HISS gives V_O near the a-Al2O3/a-InGaZn4O7 interface (0.2 Å into the amorphous InGaZn4O7 from interface 2, total charge 0, reaction: the O vacancy + H2 → 2 H on its cations) (remark: one path at one site in one model; an end point may not be fully relaxed; the path dips below its end; not checked against measurements) an Ea,rev of 0.75 eV and a reaction energy, ΔE of 0.07 eV.

HSE06-D3(BJ)//r²SCAN+rVV10 gives the etch step (*O)SiF3 + HF(g) → *OH + SiF4(g) (HF breaking the last Si-O back bond, with a neighbouring group of the surface as the proton's relay; once the site has reacted with 1 HF) on OH-covered amorphous SiO2 (4.1 nm⁻²) (initial bond lengths at one Si site: Si–F 1.56, 1.57, 1.57 Å, Si–O 1.59 Å, cell area 1.45 nm²) (remark: r2SCAN+rVV10 missed its lab check on barriers; a higher saddle may lie on the way; a lower path may exist; one patch of a glass that a learned potential made; one site of one small amorphous model; the saddle covers only a later part of the step; the saddle covers only part of the step; the surface is metastable, as it has a lower form) a reverse barrier from the adsorbed products of 2.07 eV.

LC-ωPBE predicts that a Ga DB backed by three N atoms near the interface of SiO2 with the polar faces of Al0.25Ga0.75N (0.6 Å into the Al0.25Ga0.75N from interface 1, the metal face, (0001), of Al0.25Ga0.75N against SiO2, total charge 0, reaction: among the atoms of Ga• + HF, a step that breaks O-H and forms O-H) (remark: one path at one site in one model; a more direct path may be much lower; not checked against measurements) has an Ea,rev of 0.92 eV.

HISS predicts that an As• defect bonded to one each of Al, Ga and In near the Al2O3/In0.5Ga0.5As(001) (As-terminated) interface (1.0 Å into the In0.5Ga0.5As from interface 2, the lower As-terminated (001) face of In0.5Ga0.5As against Al2O3, total charge +1, reaction: As-H → bare As + H in a nearby bond) (remark: one path at one site in one model; the bonds that change differ from those named; an end point may not be fully relaxed; more than one step, with one saddle converged; the products have a lower arrangement; not checked against measurements) has an Ea,rev of 0.78 eV.

r2SCAN predicts that V_O near the a-SiO2/a-InGaZnO4 interface, model 2 (0.5 Å into the amorphous SiO2 from interface 2, total charge +1, reaction: H in the O vacancy → the vacancy + H on a nearby anion) (remark: one path at one site in one model; the products have a lower arrangement; the end differs between HSE06 and r2SCAN; not checked against measurements) has an Ea,rev of 0.64 eV and a reaction energy, ΔE of 2.07 eV.

rev-vdW-DF2//r²SCAN+rVV10 gives the reaction GaCl3(g) + H* → GaCl2* + HCl(g) (exchange with a surface group; the molecule's Cl atom bonds to the surface group's H atom, and the rest of the molecule stays on the surface) at a surface Al atom on H-covered AlN(0001) (H on three top atoms in four, 1.00 nm² cell) (remark: not checked against measurements; other bonds change too) a reverse barrier from the adsorbed products of 1.34 eV.

r²SCAN+rVV10 gives a Si dangling bond (backed by two C and one N) near the interface of nitrided SiO2 on 4H-SiC(11-20) (0.6 Å into the 4H-SiC from interface 1, total charge 0, reaction: Si• + HCl → Si-Cl + H) (remark: one path at one site in one model; the products have a lower arrangement; not checked against measurements) an Ea,rev of 0.45 eV.

r²SCAN+rVV10 predicts that an O vacancy near the SiO2/Si0.75Ge0.25(001) interface, with Si0.75Ge0.25 strained to Si (2.0 Å into the amorphous SiO2 from interface 1, total charge 0, reaction: Si-Si + H2 → Si-H + H-Si) (remark: one path at one site in one model; may include a change elsewhere in the stack; not checked against measurements) has an Ea,rev of 2.32 eV.